gaseous Cr(dmap)3, dmap: 1-dimethylamino-2-propoxo by PBE0-D3(BJ) → shortest Cr–O bond distance between the central atom and a ligand 1.891 Å, maximum Cr-O distance between the central atom and its ligands 1.921 Å, shortest Cr–N bond distance between the central atom and a ligand 2.227 Å, maximum Cr-N distance between the central atom and its ligands 2.346 Å, IAO net atomic charge on the central chromium atom 1.41 e, QTAIM charge on the central Cr 1.81 e
gaseous CrO2H(OiPr)⁺, doublet, rearranged, cation of: hydrido(isopropoxo)dioxochromium by ωB97X-D3(BJ) → shortest chromium–oxygen distance 1.514 Å, shortest chromium–hydrogen distance 2.466 Å